DFT results

r²SCAN+rVV10 run on BaPdPtBi2 (P21/m) finished: wavelength of the reflectance dip = 510 nm, reflectivity at the dip = 32 %
DFT-r2SCAN run on SrNi4Al8 (I4/mmm, No. 139) finished: wavelength of the reflectance dip = 610 nm, reflectivity at the dip = 45 %
DFT-r2SCAN run on LaTiIr2Ga (I-4m2, No. 119) finished: wavelength of the reflectance dip = 660 nm, reflectivity at the dip = 43 %
DFT-r2SCAN run on Rb2AgHg (P2_1/m, No. 11) finished: wavelength of the reflectance dip = 530 nm, reflectivity at the dip = 35 %